First-principles data

Task: estimate the HSE06 + SOC result for kesterite SnBeCu2Se4.
Answer: undoped Seebeck coefficient (600 K) -558 μV/K and undoped Seebeck coefficient (900 K) -322 μV/K